Calculated properties

ordered Mg0.2Zn0.8Se (P3m1)
functional: HSE06 hybrid DFT
computed minimum direct energy gap: 2.52 eV